Calculated properties

| Formula | Space group | Case | Functional | Remark | Result |
|---|---|---|---|---|---|
| SiGe7 | Pmm2 | - | r2SCAN | without LO-TO splitting | ω_max(Γ) 395 cm^-1 |
| lanthanum disilicide | P63mc | - | r2SCAN | - | near-Fermi-level density of states (DOS, window half-width ≈ 0.2 eV) 0.516 states/eV per atom; polarization-averaged intraband plasma energy 4.472 eV; Drude ħω_p (ab-plane component) 4.826 eV; bare c-axis plasma frequency ωp,c 3.664 eV; orientation-averaged ρλ product 15.38 10⁻¹⁶ Ω m²; in-plane ρ0 × λ (⊥ c) 13.36 10⁻¹⁶ Ω m² |
| Ca2BaP2 | P-3m1 | - | PBEsol on HSE06 bands + spin-orbit coupling | - | μn (directional avg., T = 300 K) 38.48 cm²/Vs; electron mobility perpendicular to the c axis at 300 K 41.62 cm²/Vs; electron mobility along the c axis at 300 K 32.20 cm²/Vs |
| Ba4Pt2ZnCuSb4 | Imm2 | -3% uniaxial strain along [001] | PET-OMat-S (machine-learned potential) | - | V/N 30.5 A^3/atom |